Calculated properties

Calculations on Fe_Zn in orthorhombic Ca2ZnO3 [No. 36] with hybrid DFT (HSE06) yield a (1+/2+) CTL above the VBM of 0.00 eV, a (1+/2+) CTL below the CBM of 4.07 eV, a (0/1+) CTL above the VBM of 2.77 eV and a (0/1+) CTL below the CBM of 1.30 eV.
With r²SCAN with HSE06 band edges, we obtain for Al on Zn's site in wurtzite ZnSe [P63mc] a (0/1+) CTL above the VBM of 2.43 eV and a (0/1+) CTL below the CBM of 0.02 eV. When ZnSe (F-43m) is measured, the defect level below the conduction band is 25.6 meV (for Al, donor) and the defect level below the conduction band is 26.3 meV (for Al, donor).
With DFT (r2SCAN), we obtain for Sc_Hf in monoclinic ordered Hf0.5Zr0.5O2 [No. 7] (ordered alloy phase) a (1−/0) CTL above the VBM of 0.09 eV.
Calculations on Ge_B in orthorhombic BIBO (at (0.0, 0.82, 0.08), Wyckoff 4a) with hybrid DFT (HSE06) yield a (1−/1+) CTL above the VBM of 4.08 eV and a (1−/1+) CTL below the CBM of 1.29 eV.
With hybrid DFT (HSE06), we obtain for the B_Al-Li_Al complex in aluminium nitride (AlN) a (1−/0) CTL above the VBM of 1.17 eV, a (1−/0) CTL below the CBM of 4.43 eV, a (2−/1−) CTL above the VBM of 2.08 eV and a (2−/1−) CTL below the CBM of 3.52 eV.
With r²SCAN+rVV10 with HSE06 band edges, we obtain for N on Se's site in Ag2CdGeTe2Se2 [C2] a (1−/0) CTL above the VBM of 0.10 eV and a (1−/0) CTL below the CBM of 0.70 eV.
With r²SCAN with HSE06 band edges, we obtain for Li_Mg in ilmenite-type magnesium metasilicate (remark: further charges may be stable) a (1−/0) CTL above the VBM of 1.67 eV and a (1−/0) CTL below the CBM of 6.46 eV.
With hybrid DFT (HSE06), we obtain for Mg_Ti in tetragonal dimagnesium titanate (remark: further charges may be stable) a (2−/0) CTL above the VBM of 1.67 eV and a (2−/0) CTL below the CBM of 3.56 eV.
Calculations on Va_Zr in rhombohedral lead zirconate titanate 50/50 (Pb2ZrTiO6) [No. 160] with hybrid DFT (HSE06) yield a (0/1+) CTL above the VBM of 0.79 eV, a (0/1+) CTL below the CBM of 3.11 eV, a (4−/0) CTL above the VBM of 0.94 eV and a (4−/0) CTL below the CBM of 2.96 eV.
With DD-RSH-CAM, we obtain for Va_O in monoclinic Zn2Te3O8 [No. 15] (Wyckoff position 8f (0.08, 0.09, 0.35)) (remark: further charges may be stable) a (0/2+) CTL above the VBM of 3.07 eV and a (0/2+) CTL below the CBM of 2.82 eV.
Calculations on Va_Se in monoclinic Ba6Te3SeS2 [No. 12] with r²SCAN+rVV10 with HSE06 band edges (remark: further charges may be stable) yield a (1+/2+) CTL above the VBM of 1.05 eV, a (1+/2+) CTL below the CBM of 1.30 eV, a (0/1+) CTL above the VBM of 2.25 eV and a (0/1+) CTL below the CBM of 0.10 eV.
With hybrid DFT (HSE06), we obtain for Al vacancy in wurtzite AlAs [P63mc] a (1+/3+) CTL above the VBM of 0.49 eV, a (1+/3+) CTL below the CBM of 1.90 eV, a (1−/1+) CTL above the VBM of 0.66 eV, a (1−/1+) CTL below the CBM of 1.73 eV, a (2−/1−) CTL above the VBM of 0.96 eV and a (2−/1−) CTL below the CBM of 1.43 eV.
With r²SCAN with HSE06 band edges, we obtain for interstitial Si in Ca4SiN4 [P21/c] (remark: further charges may be stable) a (1−/1+) CTL above the VBM of 1.82 eV and a (1−/1+) CTL below the CBM of 0.64 eV.
With DD-RSH-CAM, we obtain for Va_As in tetragonal CuGa2AsTe2 [No. 119] a (1−/1+) CTL above the VBM of 0.22 eV, a (1−/1+) CTL below the CBM of 0.95 eV, a (3−/1−) CTL above the VBM of 1.15 eV and a (3−/1−) CTL below the CBM of 0.03 eV.
With r²SCAN with HSE06 band edges, we obtain for Va_B in diboron trioxide-II a (2−/1−) CTL above the VBM of 2.60 eV, a (2−/1−) CTL below the CBM of 8.04 eV, a (3−/2−) CTL above the VBM of 4.93 eV and a (3−/2−) CTL below the CBM of 5.70 eV.
With hybrid DFT (HSE06), we obtain for the Y_Al-Zn_Al complex in corundum (aluminum(III) oxide) a (1+/2+) CTL above the VBM of 0.11 eV, a (1+/2+) CTL below the CBM of 8.00 eV, a (0/1+) CTL above the VBM of 0.67 eV, a (0/1+) CTL below the CBM of 7.44 eV, a (1−/0) CTL above the VBM of 1.26 eV and a (1−/0) CTL below the CBM of 6.85 eV.